Computed values

Y2Te3 (Fddd) / r²SCAN / theoretical energy band gap: 1.00 eV
ErRhSn (P-62m), (20-21) surface / r²SCAN / surface energy σ: 1.33 J/m2
Sr<sub>2</sub>Ag<sub>6</sub>In (P-3m1) / revTPSS / mass density: 7.71 g/cm3 / electronic DOS g(E<sub>F</sub>): 0.45 per eV per atom
ilmenite NaBiO<sub>3</sub> / HSE / theoretical energy band gap: 2.79 eV [expt.: band gap 2.62 eV]
Ti3Al7 (C2/m), (510) surface / r²SCAN (remark: on (510), next to Ti, at a higher saddle than the lowest, with the bond at 1.07 Å) / transition-state (TS) energy for H<sub>2</sub> splitting at the r2SCAN level: -0.38 eV
Nb<sub>5</sub>Te<sub>2</sub> (I4/mmm) / r2SCAN+rVV10 / elongation of the equilibrium crystal habit: 1 / flatness of the Wulff construction: 4.95 / Wulff area ratio A<sub>hkl</sub>/A<sub>total</sub> for the dominant form: 69 % / area-weighted mean surface energy from the Wulff construction: 0.57 J/m2 / 5 nm particle formation energy: -0.136 eV per atom / Wulff crystal sphericity: 0.62
Sr<sub>2</sub>Pd<sub>12</sub>Ga<sub>7</sub> (P-6), (20-21)-oriented surface / r²SCAN / surface energy σ: 1.23 J/m2
Pb<sub>3</sub>SnTe<sub>4</sub> (Pm-3m) / r2SCAN+rVV10 / elastic shear modulus: 28 GPa / E: 70 GPa
Mg<sub>6</sub>SnO<sub>8</sub> (Fm-3m) / r²SCAN / bulk modulus K: 139 GPa
Ca<sub>2</sub>Rh<sub>3</sub>Si (R-3m) / r²SCAN / volume per atom: 17.1 Å³/atom
NiSi64 (R-3m), interstitial C / the study of a defect (r2SCAN, against HSE06's band edges) / mid-gap defect formation energy in the most favourable chemical-potential limit: 3.45 eV / interstitial formation energy at mid-gap (elemental reference): 2.85 eV
MgTiPt<sub>2</sub> (P4/mmm) / r2SCAN+rVV10 (remark: the magnetic order is undecided) / largest atomic magnetic moment: 0.56 μB / magnetic polarization J: 0.00 T / abs((N_↑ − N_↓)/(N_↑ + N_↓)) at E<sub>F</sub>: 0.00 % / E(lowest non-FM order) − E(FM): -3 meV per magnetic atom